ZrMo2N (space group P4/nmm), with the lattice vectors of ZrNb2N by r2SCAN => density of electronic states g(E) within roughly 0.2 eV on either side of the Fermi level 0.565 states/eV per atom